| Compound | Space group | System | Method | Remark | Result |
|---|---|---|---|---|---|
| Al2NP | R3m, #160 | -0.8% (10-10) biaxial strain | PBEsol+D3 | - | E(ε) − E(0) 1.258 meV atom⁻¹; mean in-plane stress (negative in compression) -1.768 GPa |
| RbLiMoO4 | P63, #173 | - | DFT-PBEsol | doubtful | directionally averaged hole effective mass (harmonic mean) 5.231 m0 |
| AlInS2 | R3m | - | DFT-r2SCAN | - | ΔEf -0.89 eV per atom |
| BaMgZn2 | R3m, #160 | -2% axial strain in the [0001] direction | DFT-HSE06 | doubtful | E(ε) − E(0) 1.402 meV atom⁻¹ |
| Hf2Co3Fe | R-3m | - | DFT-PBEsol | - | D_calc 12.46 g/cm3; mean nearest-neighbor separation 2.509 Å; unit cell dimension a 4.859 Å; cell length c 11.53 Å; average of the 6 shortest interatomic distances from the Co site 2.413 Å |
| FeTeCl7 | P1 | at 2 GPa | DFT (LDA) | doubtful | directionally averaged hole effective mass (harmonic mean) 3.983 m0 |
| K2PdF3Cl | Amm2, #38 | - | WC | - | G_VRH 11.87 GPa; Hill-averaged Young's modulus 30.16 GPa; Poisson's ratio (Voigt–Reuss–Hill average) 0.270; longitudinal wave velocity of the polycrystalline aggregate 3.360 km s⁻¹; speed of sound (shear waves, polycrystal) 1.886 km s⁻¹ |
| Al4AsSb3 | Amm2 | - | PBE0 | - | theoretical band-gap energy 1.79 eV |
| Au2CdGeSe4 | Amm2, #38 | - | BEEF-vdW | - | electronic density of states near the Fermi level (within about 0.2 eV) 0.520 states/eV per atom |
| HgZn6Se7 | R3m, #160 | - | r2SCAN+SOC | - | CBM effective mass 0.10 m0 |
| Ta2MoS4Se2 | P-6m2 | -3% biaxial strain in the (0001) plane | r2SCAN+rVV10 | - | out-of-plane strain ε⊥ for the (0001) orientation 0.807 % |
| Pb4P5N3 | R3, #146 | - | PET-OMat-S (machine-learned potential) | - | atomic volume 22.4 Å³/atom |
| Mg3Y3Au2Cu | P-62m | +2.4% biaxial strain in the (11-20) plane | DFT-r2SCAN | - | atomic volume 22.7 Å³/atom |
| MoRu4Al3 | Cmmm, #65 | Cmmm ordering, 33% unlike pairs | RPA@r2SCAN | - | E − E(I4/mmm ordering) 9.996 meV atom⁻¹ |
| rock-salt NaCl | Fm-3m | +2.25% biaxial strain in the (110) plane | DFT (LDA) | - | directionally averaged hole effective mass (harmonic mean) 1.165 m0; E(ε) − E(0) 3.133 meV atom⁻¹; mean in-plane stress (negative in compression) 1.255 GPa |
| Mg4NiRhPt2Sb4 | I222 | - | DFT-PBEsol | - | theoretical band-gap energy 0.00 eV |